Simulation summary

At the WC level, orthorhombic RhPt2Zn intermetallic [#65] shows an electronic density of states near the Fermi level (within about 0.4 eV) of 0.769 states/eV per atom. At the r2SCAN level, cubic VCr2Mn intermetallic [#216] (remark: doubtful) shows an electronic density of states near the Fermi level (within about 0.4 eV) of 0.292 states/eV per atom, a degree of spin polarisation around EF of 30.51 % and a maximum spin magnetic moment on a single atom of 2.873 μB. At the PBEsol level, the Sr(Y) defect in tetragonal YB2C2 [#140] (1 of 8 replaced) shows an electronic density of states near the Fermi level (within about 0.4 eV) of 0.165 states/eV per atom. At the r2SCAN level, a neutral Ni vacancy (3-fold site) in Ti4NbNi3Ge4 [Pm] (24-atom cell) shows an electronic density of states near the Fermi level (within about 0.4 eV) of 0.680 states/eV per atom. At the PBEsol level, the Zr(Ta) defect (next to 10 Co and 2 Rh) in monoclinic Ta3RhCo8 intermetallic [#10] (1 of 6 replaced) shows an electronic density of states near the Fermi level (within about 0.4 eV) of 1.109 states/eV per atom. At the HSE06 level, tetragonal Mo2RhPt intermetallic [#123] shows an electronic density of states near the Fermi level (within about 0.4 eV) of 0.500 states/eV per atom. At the GAM level, tetragonal Ir2ZnGa intermetallic [#123] shows an electronic density of states near the Fermi level (within about 0.4 eV) of 0.314 states/eV per atom. At the HSE06 level, a neutral N vacancy (next to 6 Ta) in Ta3Nb2C2N3 [P3m1] (40-atom cell) shows an electronic density of states near the Fermi level (within about 0.4 eV) of 0.359 states/eV per atom. According to r2SCAN, the Ni(Co) defect in hexagonal Fe2Co intermetallic [#187] (Ni doping level: 25%) (remark: doubtful: the cells may be in different spin or electronic states, so their differences needn't come from the stated change) has an electronic density of states near the Fermi level (within about 0.4 eV) of 0.995 states/eV per atom and a net μ_spin per cell of 26.35 μB. At the r2SCAN level, orthorhombic IrRh2Al4 intermetallic [#65] shows an electronic density of states near the Fermi level (within about 0.4 eV) of 0.347 states/eV per atom, a GH of 89.72 GPa, a VRH Young's modulus of 231.6 GPa, a νH of 0.290, an isotropic aggregate VP of 6.103 km/s and a transverse wave speed cT in a polycrystalline solid of 3.317 km/s. According to r2SCAN, tetragonal nickel indium phosphide (Ni8In2P) [#123] has an electronic density of states near the Fermi level (within about 0.4 eV) of 0.781 states/eV per atom. According to PBEsol, rhombohedral AgGePS [#160] has an electronic density of states near the Fermi level (within about 0.4 eV) of 0.127 states/eV per atom.